W2Sr3O9 in R-3m
functional: PET-MAD-S 1.6+D3(BJ) (machine-learned potential)
elastic constant C44: 55.19 GPa
Poisson's ratio (Hill average): 0.272
longitudinal speed of sound in a polycrystal: 5.514 km/s
transverse speed of sound in a polycrystal: 3.084 km/s
elastic Debye temperature: 438.5 K

CuGeP2 in I-42d
functional: MACE-MPA-0 (machine-learned potential)
elastic constant C44: 40.59 GPa
Poisson's ratio (Hill average): 0.324

InSbSe2 in P4/mmm
functional: DFT (PBEsol)
elastic constant C44: 8.68 GPa
Poisson's ratio (Hill average): 0.364
longitudinal speed of sound in a polycrystal: 3.642 km/s
transverse speed of sound in a polycrystal: 1.684 km/s
elastic Debye temperature: 192.4 K

TaScMg2O6 in R3
functional: MACE-MPA-0 (machine-learned potential)
elastic constant C44: 87.11 GPa
Poisson's ratio (Hill average): 0.267
longitudinal speed of sound in a polycrystal: 7.097 km/s
transverse speed of sound in a polycrystal: 4.002 km/s
elastic Debye temperature: 589.8 K